diamond-cubic Ge [Fd-3m], interstitial Pt, neutral, 1e20 defects/cm³
functional: HSE06 (partly with r2SCAN force constants) + T-matrix and Boltzmann transport
remark: the same calculation in r2SCAN missed its lab check; from a small supercell, whose images affect the defect strongly; rough, as an atom is too loosely held to be harmonic
relative reduction in κ_ph (300 K): 56 %
increase in inverse thermal conductivity at 300 K: 19 m K/kW